Calculated properties

wurtzite ZnO (space group P63mc), B on O's site, charge +3, B relaxed off the site, like an interstitial beside a vacancy by HSE06 (remark: from a small supercell, whose images affect the defect strongly; the force constants are rough) → B–O bond-stretching force constant (closest O atom among the neighbours of B and of its original site) 23.4 eV/Å², spring constant for stretching between boron and each of the 2nd through 3rd closest oxygen atoms adjacent to it or to its initial position 20.2 eV/Å², B–Zn bond-stretching force constant (closest Zn atom among the neighbours of B and of its original site) 5.4 eV/Å², longitudinal force constant between B and the 2nd nearest of the Zn atoms neighboring it or its starting site 2.1 eV/Å², B–Zn stretching force constant for the 3rd to 4th nearest Zn among the neighbors of B and of its initial site 1.9 eV/Å², k_stretch(B–Zn) for the 5th closest Zn to B among those adjacent to it or to its initial site 0.7 eV/Å²